{"formula": "AgBiOSe", "sg": "P4/nmm", "xc": "r²SCAN", "bulk modulus [GPa]": 80}
{"formula": "Sc3Mg2Zn2 intermetallic", "sg": "C2/m", "xc": "r²SCAN", "bulk modulus [GPa]": 61}
{"formula": "O9P3RbZn", "sg": "R32", "xc": "r²SCAN", "bulk modulus [GPa]": 50}
{"formula": "barium magnesium aluminum germanide Ba2Mg3AlGe4", "sg": "P-4m2", "xc": "r²SCAN", "bulk modulus [GPa]": 50}
{"formula": "Ca7Mg2N6", "sg": "C2/m", "xc": "r²SCAN", "bulk modulus [GPa]": 81}
{"formula": "cadmium beryllium selenide Cd3BeSe4", "sg": "P-43m", "xc": "r2SCAN+rVV10", "bulk modulus [GPa]": 60}
{"formula": "HKO7Se2V", "sg": "P2_1/m", "xc": "r2SCAN+U", "bulk modulus [GPa]": 37}
{"formula": "GeIr4La2Sb3", "sg": "P-4m2", "xc": "r²SCAN", "bulk modulus [GPa]": 148}
{"formula": "Ti2CoCu intermetallic", "sg": "P4/mmm", "xc": "r²SCAN", "bulk modulus [GPa]": 150}
{"formula": "Au4Al intermetallic", "sg": "I4/m", "xc": "r²SCAN", "bulk modulus [GPa]": 132}
{"formula": "NiPd2Zn3 intermetallic", "sg": "P4/mmm", "xc": "r²SCAN", "bulk modulus [GPa]": 164}
{"formula": "CrPt2Cu intermetallic", "sg": "P4/mmm", "xc": "r²SCAN", "bulk modulus [GPa]": 207}